CoMnSb<sub>4</sub>(110) surface (#10), d<sub>slab</sub> = 5.7 Å
functional: DFT-PBEsol
magnetic moment per atom: 0.12 μ_B/atom

MnO<sub>4</sub>V(100) surface (#65), d<sub>slab</sub> = 12.6 Å
functional: RPBE
magnetic moment per atom: 0.67 μ_B/atom

Au2CoSn (P4mm)
functional: DFT (LDA)
magnetic moment per atom: 0.21 μ_B/atom

GeMn<sub>2</sub>Si(100) surface (#4), d<sub>slab</sub> = 4.6 Å
functional: DFT-PBEsol
magnetic moment per atom: 1.13 μ_B/atom